DFT results

non-crystalline InGaZnO4 formed by cooling at 270 kelvin per picosecond, O atom (bonded to 2 In and 1 Zn; 2.71 Å from the defect) at an O vacancy holding one H (charge +1; as H on metal; the missing O was bonded to 1 Ga and 3 Zn; nearest metals Ga at 1.8 Å, Zn at 2.1 Å, Zn at 2.3 Å, Zn at 2.8 Å and Zn at 2.9 Å) by r²SCAN (remark: such values missed their lab check; a learned potential made the glass) → quadrupole coupling C_Q of ¹⁷O 4.31 MHz, field-gradient asymmetry η 0.25
quartz (SiO2) in P3221, zirconium–sodium defect pair (Zr_Si–Na_i), charge +1, atom: O with 1 Si at 1.62 Å, 1 Zr at 1.98 Å and 1 Na at 2.37 Å, 2.0 Å from the defect by r2SCAN ΔSCF (remark: such values missed their lab check) → core-level O 1s binding-energy shift (relative to the perfect crystal) 0.16 eV, initial-state part of the O 1s shift (relative to the perfect crystal) 0.80 eV, final-state (screening) part of the O 1s shift (relative to the perfect crystal) -0.64 eV
gas-phase reaction SiCl3OCH(CH2N(CH3)2)(CH3) → CH3N(CH3)CH2CHCH2 + SiCl3OH by r2SCAN+rVV10//PBE0-D3(BJ) (remark: not checked against measurements) → reaction enthalpy at 298 K 82.4 kJ/mol
the gas-phase reaction Se(nPr)2 → SeH(nPr) + propene by r2SCAN-D4//PBE0-D3(BJ) (remark: not checked against measurements) → reaction enthalpy at 298 K 83.9 kJ/mol
gaseous antimony triiodide (SbI3), Sb atom (bonded to 3 I), gas phase, single molecule by r2SCAN ΔSCF on r2SCAN+rVV10 geometries (remark: its lab check passed, but lacked some of these elements; its calibration, in a metal, may not carry over) → core-level Sb 3d5/2 binding energy (from the vacuum level, calibrated to one measured line) 536.59 eV
gaseous SbF2Br, name: bromodifluoroantimony by ωB97M-V without VV10//ωB97X-D3(BJ) (remark: not checked against measurements) → mean static electronic polarizability 8.98 Å³
clean TiN(100), reaction [C4H9S]* + Ru(chd)(CO)3 → [C4H9S]Ru(chd)(CO)2* + CO (Ru(chd)(CO)3 = tricarbonyl(1,3-cyclohexadiene)ruthenium) at a full inhibitor layer of butanethiol (bound by BuSH → C4H9S* + ½ H2; 5.6 per nm²), less one molecule per cell,, 1.78 nm² slab cell, gas phase at 10 Pa by transition-state theory on r2SCAN+rVV10 (remark: not checked against measurements; a higher saddle may lie on the way; an unconfirmed saddle; other bonds change too; the reference layer relaxed to a lower form; with estimated vibrations) → log10 of the net rate per site in s⁻¹, ignoring competing reactions (150 °C) -29.9, log10 of the net rate per site in s⁻¹, ignoring competing reactions (250 °C) -24.8, log10 of the net rate per site in s⁻¹, ignoring competing reactions (350 °C) -21.2
SiO2 on Si(110), Si dangling bond (backed by three Si, a centre of the Pb family) near the interface, 0.8 Å into the Si from interface 2, total charge 0, reaction: Si• + H2 → Si-H + H by r²SCAN (remark: one path at one site in one model; the released atom ends up bonded, not free; the same calculation in HSE06 missed its lab check) → energy of the initial state relative to the neutral dangling bond alone and H2 in the gas 0.15 eV, energy of the transition state relative to the neutral dangling bond alone and H2 in the gas 1.14 eV, energy of the final state relative to the neutral dangling bond alone and H2 in the gas 0.83 eV, reaction energy from separated reactants to separated products 1.34 eV
CoSi in P213, freestanding nanowire (growth direction [100], diameter 0.43 nm), Co3Si3 per period, 6 atoms in total by RPBE on rescaled r2SCAN geometries (remark: partly reconstructed from the ideal cut; functionals differ widely on its moments) → density of states at the Fermi level 1.05 states/(eV atom)
clean beta-phase Si3N4(0001) substrate after SiCl4 adsorption, coverage 0.67 per nm², reacted: split into SiCl3 (on N and Si) and Cl (on Si), 1 Si-Cl bond opened by r2SCAN+rVV10 (remark: not checked against measurements; the surface is metastable, as it has a lower form; other products may be lower) → reactive adsorption energy from the gas (negative if exothermic) -3.32 eV
gas-phase cleavage of the parent ion NbO2(OH)⁺ into the fragment ion NbO(OH)⁺ and atomic O by ωB97M-V//ωB97X-D3(BJ) (remark: not checked against measurements) → dissociation energy at 0 K 3.87 eV
amorphous HfO2 with 6.7 OH/nm², reaction Hf(NMe2)4 → HfC8H24N4(H)* (in which the surface's O-H bond parts, with what it took from the surface in brackets; Hf(NMe2)4 = tetrakis(dimethylamido)hafnium) at a full inhibitor layer of hexamethyldisilazane (bound by SiMe3(NHSiMe3) + H* → SiC3H9* + SiC3H11N; 2.5 per nm²), less one molecule per cell,, 1.19 nm² slab cell, gas phase at 10 Pa by transition-state theory on rev-vdW-DF2//r2SCAN+rVV10 (remark: not checked against measurements; one patch of a glass that a learned potential made; with estimated vibrations) → log10 of the rate constant of the reaction from the adsorbed state in s⁻¹ (250 °C) 7.5
clean Mo(110), surface Mo atom (bonded to 10 Mo, and to Cl of the adsorbate; level with the adsorbate-free surface's top heavy atom; one of 6 alike) beside reacted InCl3 (split into In (on Mo) and 3 × Cl (on Mo)), 0.89 nm⁻² coverage by r2SCAN on r2SCAN+rVV10 geometries (remark: other products may be lower) → Bader charge of Mo (ground state) 0.12 e, Bader charge of Mo (with the core hole, counting its charge) -0.30 e, range of the initial-state Mo 3d5/2 shifts over the like atoms (highest less lowest) 0.09 eV
V_N near the interfaces of SiO2 on polar-terminated GaN, 3.9 Å into the GaN from interface 1, the Ga face, (0001), of GaN against SiO2, total charge +2, reaction: H in the N vacancy → the vacancy + H on a nearby anion by r2SCAN + transition-state theory with a kT/h prefactor (remark: one path at one site in one model; not checked against measurements) → log10 of the zero-point-corrected forward rate per second (at 125 °C) -14.8, log10 of the zero-point-corrected forward rate per second (at 400 °C) -3.2, log10 of the zero-point-corrected reverse rate per second (at 125 °C) -1.2, log10 of the zero-point-corrected reverse rate per second (at 400 °C) 4.8
hydrogenated a-SiC containing 42 atom % H (Si40C44H60 supercell), reaction Si-Si + HCl → Si-Cl + H-Si of one molecule with one Si-Si bond, one representative bond, r = 2.4 Å, attacked atom Si (neighbors H ×1, C ×1, Si ×2), leaving atom Si (neighbors C ×3, Si ×1, angles to the bond 89°/111°/119°) by r2SCAN on r2SCAN+rVV10 geometries (remark: not checked against measurements; the glass is a bond-switching model) → energy of the molecule beside the bond before it reacts (relative to the free gas and the empty glass) 0.13 eV
an isolated pair of neutral Nb and Lu atoms, lowest electronic state found, spin-unrestricted by scalar-relativistic r2SCAN → expectation value of S² (0.35 Å apart) 6.01, expectation value of S² (0.4 Å apart) 0.00, expectation value of S² (0.45 Å apart) 0.00, expectation value of S² (0.5 Å apart) 0.00, expectation value of S² (0.6 Å apart) 0.00, expectation value of S² (0.7 Å apart) 0.00
aqueous-phase reaction between OH⁻ and SiH2(OH)–OSiH3 (hydrogen silsesquioxane cluster model) that breaks the Si–O bond, 3 extra explicit H2O, [etchant] = 1 M, associative pathway by r2SCAN-D4/SMD//B3LYP-D4 (remark: this method missed its lab check; the change with temperature is unreliable) → log10 of the Eyring rate per bond in s⁻¹ (80 °C, 1 mol/L of etchant) 6.2
gas-phase dissociation SiCl3(NHtBu) → SiCl3 + NHtBu by PBE0-D3(BJ)//ωB97X-D3(BJ) (remark: not checked against measurements) → bond dissociation energy at 0 K 4.28 eV
hydroxylated m-ZrO2(-111) with 4.5 × 10¹⁴ bridging OH/cm², reaction Ru(tmm)(CO)3 → RuC7H6O3* (in which its C bonds to the surface's O; Ru(tmm)(CO)3 = tricarbonyl(trimethylenemethane)ruthenium), 1.33 nm² surface unit cell by r2SCAN+rVV10 (remark: this method missed its lab check on barriers) → activation barrier (from the adsorbed state) 0.76 eV, transition-state energy (relative to the separated reactants) -0.03 eV
clean Ru(0001), MoCl5 adsorbed on a full inhibitor layer of butylphosphonic acid (bound by BuPO3H2 → PC4H10O3* + ½ H2; 5.7 per nm²), less one molecule per cell,, 1.57 nm² slab cell, gas phase at 10 Pa by transition-state theory on rev-vdW-DF2//r2SCAN+rVV10 (remark: not checked against measurements; each molecule is taken to wait as the bound ion; the adsorbed precursor is ionized, so this holds only at about one per cell; the reference layer relaxed to a lower form; with estimated vibrations) → log10 of the equilibrium fractional coverage by the intact molecule, ignoring reactions (400 °C) -1.3
substrate-free Hf0.5Zr0.5O2 film with a thickness of 4 cation layers, cut parallel to the (001) plane of the polar Pca21 crystal, [001] polar axis, Hf and Zr on alternating atomic planes, coverage per 26 Å² of 1 OH⁻ (positive face) and 1 H⁺ (negative face) by LDA on r2SCAN+rVV10 geometries (remark: not checked against measurements; rough, as the bare film leaves this phase) → energy change from the bare film (per pair of charges put on the faces, taking up H2O, negative if favorable) -1.581 eV
a-Al2O3 on a-In3GaZn2O8, In atom (bonded to 5 O at 2.05 to 2.17 Å; 2.2 Å from the defect's centre; 1.1 Å into the amorphous In3GaZn2O8 from the interface) at an O vacancy (charge +2; 0.1 Å into the amorphous In3GaZn2O8 from the interface) in a stack by PBEsol ΔSCF on HSE06 geometries (remark: atoms' shifts narrowly missed their lab check; one small model of the interface; includes a wider rearrangement of the stack; atoms move off their sites) → core-level In 3d binding-energy shift (relative to the same atom without the defect) 0.05 eV, initial-state part of the In 3d shift (relative to the same atom without the defect) 0.05 eV, final-state (screening) part of the In 3d shift (relative to the same atom without the defect) 0.00 eV
[HfCl3(H2O)5]⁺ in aqueous solution, triangular dodecahedral, 2S+1 = 1 by B3LYP-D4/C-PCM with 12 explicit outer waters → mean bond length from Hf to Cl 2.586 Å, mean bond length from Hf to water 2.262 Å, number of hydrogen bonds donated to the outer waters 8, number of hydrogen bonds accepted from the outer waters 2
TiCl4 adsorbed on single-layer MoS2 without a substrate, undissociated, 0.72 molecules/nm² by RPA+rSE@PBEsol//r2SCAN+rVV10 (remark: not checked against measurements) → adsorption energy (negative if bound) -0.45 eV
adsorbed SiHF3 on Si-terminated C54-TiSi2(111) by RPBE//rev-vdW-DF2 (remark: the same calculation in rev-vdW-DF2 missed its lab check; a pose with a barely broken bond is lower; some starts fell apart, so it may be short-lived) → adsorption energy (negative if bound) 0.08 eV, formation energy (against HF(g), SiH4(g) and H2(g)) -3.44 eV
amorphous oxide with a metal composition of In:Ga:Zn = 1:1:4, Ga atom (bonded to 4 O at 1.82 to 1.93 Å), defect-free quenched configuration #3 by LAK on r2SCAN geometries (remark: such values missed their lab check; a learned potential made the glass) → quadrupole coupling C_Q of ⁷¹Ga 13.1 MHz
reaction TaH3(Cp)* → TaH3* + (Cp)* on N-terminated ε-TaN(10-11) by harmonic transition-state theory on r2SCAN+rVV10//rev-vdW-DF2 (remark: the same calculation in rev-vdW-DF2 missed its lab check on barriers; a much lower path may exist; DFT didn't follow the whole path) → log10 of the forward rate constant in s⁻¹ (200 °C) -6.2, log10 of the forward rate constant in s⁻¹ (300 °C) -2.8, log10 of the forward rate constant in s⁻¹ (400 °C) -0.4, log10 of the backward rate constant in s⁻¹ (300 °C, per site at unit coverages) 2.4
the reaction AlH(CH3CH(CH3)O)* → AlH* + CH3CH(CH3)O* on Al-terminated Al3Ti(110) by rev-vdW-DF2 (remark: the saddle has no imaginary mode on a rigid slab) → Al-O distance in the transition state (breaking bond) 3.13 Å, net Bader charge on the adsorbate in the transition state -1.38 e, zero-point correction to the forward barrier -0.04 eV
oxygen interstitial close to the amorphous Al2O3/amorphous InGa3Zn2O8 interface, 6.4 Å into the amorphous InGa3Zn2O8 from interface 2, bonded to 1 O at charge +2, bonded to 1 Ga + 2 In + 1 Zn at charge -2 by HSE06 (remark: one site in one model; the defect moves or rebonds away from this site; this method missed its lab check; includes rebonding) → vertical level above valence band of amorphous InGa3Zn2O8 (charge +1 to 0) 3.63 eV, relaxation energy after the vertical transition (charge +1 to 0) 2.49 eV, mass-weighted displacement ΔQ between the charge states (+1/0) 17.4 amu^½ Å
3-layer stack of GaSe in AbbA BaaB AbbA stacking, site order: bottom to top, uppercase = anion by LDA (remark: not checked against measurements) → mean electrostatic potential at layer 2's atoms minus layer 1's (from the bottom) 9.2 mV, mean electrostatic potential at layer 3's atoms minus layer 2's (from the bottom) -9.2 mV
NiSi2 in Fm-3m, unsupported (111) film with a thickness of 1.24 nm, made, slab of 12 atomic layers cleaved to leave Si 0.78 Å above the underlying Ni plane on each face by PBEsol on rescaled r2SCAN geometries (remark: not checked against measurements) → excess energy over the bulk crystal (0 K) 0.160 eV/atom, excess energy per nominal surface area (0 K) 1.22 J/m²
chlorine–nickel neutral-atom pair in isolation, energetically most favorable electronic state identified by scalar-relativistic r2SCAN → highest occupied orbital energy (0.5 Å apart) -2.09 eV, highest occupied orbital energy (0.6 Å apart) -5.67 eV, highest occupied orbital energy (0.7 Å apart) -5.76 eV, highest occupied orbital energy (0.8 Å apart) -5.88 eV, highest occupied orbital energy (0.9 Å apart) -6.28 eV, highest occupied orbital energy (1 Å apart) -6.11 eV